Computed values

Task: estimate the PBEsol on rescaled r²SCAN geometries result for a freestanding 0.95-nm-diameter nanowire oriented along the [100] direction of RuAl in Pm3̄m (16 atoms per unit cell, composition Al₈Ru₈) (remark: functionals differ widely on its moments).
Answer: largest atomic magnetic moment 0.29 μB, lowest atomic magnetic moment (negative if opposed to the largest) 0.00 μB and net sum of the atomic magnetic moments (per 16-atom cell) 0.64 μB

Q: What does GGA-PBEsol give for cleavage along a (0001) plane doped with Nb at Co sites in Co in P6₃/mmc (niobium sheet concentration 4.78/nm², equivalent to 1 in every 4 primitive planar cells, neutral supercell, split at an interlayer distance of 1.98 Å)?
A: The largest atomic magnetic moment (at a rigid opening of 2.2 Å) is 1.80 μB and the largest atomic magnetic moment (rigidly separated, far apart) is 1.79 μB.

Q: What does RPBE on rescaled r²SCAN geometries give for a freestanding 0.55-nm-diameter nanowire oriented along the [100] direction of TiSi₂ in Cmcm (6 atoms per unit cell, composition Ti₂Si₄)?
A: The largest atomic magnetic moment is 0.32 μB, the lowest atomic magnetic moment (negative if opposed to the largest) is -0.01 μB and the net sum of the atomic magnetic moments (per 6-atom cell) is 0.52 μB.

Q: What does PBEsol on rescaled r²SCAN geometries give for a freestanding (100) thin film (t = 1.31 nm) of CoSi in P2₁3 (24 atomic layers thick, both Co/Si surface layers 0.87 Å above the subsurface Co/Si layer as cut) (remark: functionals differ widely on its moments)?
A: The largest atomic magnetic moment is 0.00 μB.

Task: estimate the RPBE on rescaled r²SCAN geometries result for a freestanding 0.44-nm-diameter nanowire oriented along the [21̄1̄0] direction of Os in P6₃/mmc (3 atoms per period).
Answer: largest atomic magnetic moment 0.57 μB, lowest atomic magnetic moment (negative if opposed to the largest) 0.55 μB and net sum of the atomic magnetic moments (per 3-atom cell) 1.67 μB

Q: What does PBEsol on rescaled r²SCAN geometries give for a freestanding 0.94-nm-diameter nanowire oriented along the [111] direction of TiN in Fm3̄m (54 atoms per unit cell, composition Ti₂₇N₂₇) (remark: functionals differ widely on its moments)?
A: The largest atomic magnetic moment is 0.17 μB, the lowest atomic magnetic moment (negative if opposed to the largest) is -0.01 μB and the net sum of the atomic magnetic moments (per 54-atom cell) is 2.05 μB.